## Ra2AgScO4 [P4/mmm]
r2SCAN results
mean electron mass: 1.70 electron masses

## RaSrHfSnO6 [F-43m]
r2SCAN results
mean electron mass: 0.36 electron masses

## Rb5NaO2Se [P4/mmm]
r2SCAN+rVV10 results
mean electron mass: 0.48 electron masses

## Rb2AuPuO6 [I4/mmm]
r2SCAN results
mean electron mass: 4.00 electron masses

## CrTi3Sb2(PO4)6 [P1]
r2SCAN+U results
mean electron mass: 22.00 electron masses

## Sr2ZnGe2O7 [P-421m]
r2SCAN results
mean electron mass: 0.41 electron masses

## Cs2TiI4F2 [C2/m]
r2SCAN+rVV10 results
mean electron mass: 3.30 electron masses

## KFe2PdCl8 [C2/m]
r2SCAN+U+rVV10 results
mean electron mass: 12.00 electron masses

## C26H22Ag2F14O4S2 [P-1]
r2SCAN+rVV10 results
mean electron mass: 8.40 electron masses

## BaSr2(AsO4)2 [R-3m]
r2SCAN results
mean electron mass: 0.43 electron masses

## Rb4Cu2BiSb [Amm2]
r2SCAN+rVV10 results
mean electron mass: 0.29 electron masses

## K3Mo2O6F3 [P63/mmc]
r2SCAN results
mean electron mass: 5.30 electron masses

## Nd2Co(SO4)2(TeO3)2 [P-1]
r2SCAN+U results
mean electron mass: 17.00 electron masses

## Li4NiTiO6 [C2]
r2SCAN+U results
mean electron mass: 3.60 electron masses

## La2O2(O2) [Amm2]
r2SCAN results
mean electron mass: 0.78 electron masses

## Pb2SnS2Cl2 [C2/m]
r2SCAN+rVV10 results
mean electron mass: 0.45 electron masses

## Cu3MgV4O14 [P1]
r2SCAN results
mean electron mass: 4.00 electron masses

## BaSr2Te3 [P-3m1]
r2SCAN+rVV10 results
mean electron mass: 0.37 electron masses

## Mg30NiVO32 [P4/mmm]
r2SCAN+U results
mean electron mass: 11.00 electron masses

## BaTh(PO4)2 [C2/c]
r2SCAN results
mean electron mass: 40.00 electron masses

## BaU2S5 [P21/c]
r2SCAN results
mean electron mass: 12.00 electron masses

## MgCdPtO4 [Imma]
r2SCAN results
mean electron mass: 0.48 electron masses

## Tl2SrBe2F8 [C2]
r2SCAN+rVV10 results
mean electron mass: 1.00 electron masses

## Ge2SeI2 [R-3m]
r2SCAN+rVV10 results
mean electron mass: 0.31 electron masses